DFT results

orthorhombic NiPtSi2Zr (F222) was studied in DFT (r2SCAN), where its V/N equals 14.8 Å^3/atom. Mg5CdSe4S2 (Cm) was studied in DFT-LDA, where its V/N equals 24.9 Å^3/atom. Within DFT (PBE), the (001) face of cubic Si (Ia-3) (H-passivated thin film, t = 13.3 Å) is found to have an ionisation energy of 4.24 eV. Within DFT (PBEsol), the (100) face of tetragonal Ga4Sr (I4/mmm) (4.4 Å slab) is found to have an average nearest-neighbour interatomic distance of 2.782 Å, a distance between the top and bottom atomic planes of the slab of 2.485 Å and a separation of the closest pair of atoms of 2.633 Å. monoclinic Al5As3GaI3 (Cm) was studied in PBEsol+D3(BJ), where its electronic DOS in a window of about ±0.4 eV centered on the Fermi energy equals 0.208 states/eV per atom. The (110) face of anatase O2Ti (I4_1/amd) (9.3 Å slab) was studied in RPBE, where its electron affinity χ equals 4.24 eV. When O2Ti (anatase, I41/amd) is measured, the electron affinity is 4.1 eV (conduction band minimum relative to vacuum). Within WC, the (001) face of rock-salt CZr (14.1 Å slab) is found to have a vacuum work function of 4.07 eV. Measurements on CZr (Fm-3m) find a work function of 3.94 eV (thermionic emission). TaNbN (P1) was studied in DFT (PBEsol), where its average nearest-neighbor distance around Ta (CN = 3) equals 2.141 Å.